Calculated properties

BaCaIrGa (space group R3m) by TM (remark: doubtful: it includes the strain energy of another functional's geometry) → formation energy -0.34 eV per atom
ZnCd4S2Te3 (space group R3m) by LAK (remark: doubtful: it includes the strain energy of another functional's geometry) → formation energy -0.70 eV per atom
Zr4RuAlN2 (space group P-6m2) by HSE (remark: doubtful: it includes the strain energy of another functional's geometry) → formation energy -1.12 eV per atom
ZnPt2In (space group Pmm2) by PET-OMat-S (machine-learned potential) → formation energy -0.42 eV per atom
CaZn2Ge2 (space group C2/m) by r²SCAN → formation energy -0.38 eV per atom
NbNi2Si2 (space group I4/mmm) by HSE → formation energy -0.65 eV per atom
Rb2ZrClI3Br2 (space group Cm) by r²SCAN → formation energy -1.83 eV per atom
Li2CdSnTeSe3 (space group Cm) by MACE-MPA-0 (machine-learned potential) → formation energy -0.74 eV per atom
NiGa2Se4 (space group P-42m) by PET-OMat-S (machine-learned potential) → formation energy -0.41 eV per atom
Mg2La2Ag3AuIn2 (space group C2) by BLYP (remark: doubtful: it includes the strain energy of another functional's geometry) → formation energy -0.39 eV per atom
TaRhPt (space group P63/mmc) by revTPSS → formation energy -0.55 eV per atom
K2SrOsO6 (space group Fm-3m) by r²SCAN → formation energy -1.83 eV per atom